Calculated properties

[hybrid DFT (HSE06)] baddeleyite-type hafnium oxide, complex formed by Nb incorporated on the Hf sublattice and F incorporated on the O sublattice (Nb_Hf–F_O), charge +1, spin 1/2, on the O site with 3 Hf at a mean 2.08 Å, about C1 symmetry, nucleus: Hf with 7 O at 2.04 to 2.25 Å, 3.37 Å from the atom with the most spin (remark: hardly checked against measurements for such a metal; the isotropic part lacks core polarization): isotropic ¹⁷⁷Hf hyperfine coupling a = 17.4 MHz, axial ¹⁷⁷Hf hyperfine coupling b (A∥ = a + 2b) = 0.54 MHz
[PBEsol on HSE06 geometries] hafnon (hafnium silicate), complex formed by P incorporated on the Si sublattice and B incorporated on the Si sublattice (P_Si–B_Si), charge +1, spin 1/2, about Cs symmetry, nucleus: Hf with 8 O at 2.07 to 2.34 Å, 3.91 Å from the atom with the most spin (remark: the isotropic part lacks core polarization): isotropic ¹⁷⁷Hf hyperfine coupling a = -3.95 MHz, axial ¹⁷⁷Hf hyperfine coupling b (A∥ = a + 2b) = 0.19 MHz